Calculated properties

At the r²SCAN level, monoclinic IrPt2Zn6 (C2/m) shows a Fermi-level DOS projected onto Ir 5d orbitals (per eV per Ir atom) of 0.40, a Fermi-level DOS projected onto Pt 5d orbitals (per eV per Pt atom) of 0.16 and a Fermi-level DOS projected onto Zn 3d orbitals (per eV per Zn atom) of 0.008.
At the r2SCAN+U+rVV10 shifted to the HSE06 gap level, tetragonal Br4CoLiNa (I-4) shows a no(589 nm) of 1.77 and an index of refraction along c at a wavelength of 589 nm of 1.71.
According to r²SCAN, cubic TaTc (Pm-3m) has an average QTAIM atomic volume of Ta of 13.8 Å^3 and an average QTAIM atomic volume of Tc of 18.1 Å^3.
According to r²SCAN, Mn5Ge3 (I4/mcm) has an average QTAIM atomic volume of Mn of 12.4 Å^3 and an average QTAIM atomic volume of Ge of 18.6 Å^3.
At the r²SCAN level, monoclinic AlBa2Zn2 (C2/m) shows a cell volume per atom of 31.1 Å³ per atom.
At the r2SCAN+U level, monoclinic Cu2F9PdRb3 (C2) shows an average QTAIM atomic volume of Rb of 22.4 Å^3, an average QTAIM atomic volume of Cu of 8.9 Å^3, an average QTAIM atomic volume of Pd of 14.1 Å^3 and an average QTAIM atomic volume of F of 13.3 Å^3.
According to r2SCAN+U+rVV10, trigonal Br8KMn2Sn (P-3) has a ΔEf of -1.12 eV atom⁻¹.
According to r2SCAN+U, monoclinic CuF4Ni (Pc) has a DOS effective mass md* of the conduction band of 16 mₑ, a CB effective density of states at room temperature of 1.6e+21 per cm³, a spacing of the two lowest conduction bands in the spin channel of the CBM of 2.48 eV, a hole effective mass mp* of 12 mₑ, a hole density-of-states effective mass of 14 mₑ and a VB effective density of states at room temperature of 1.3e+21 per cm³.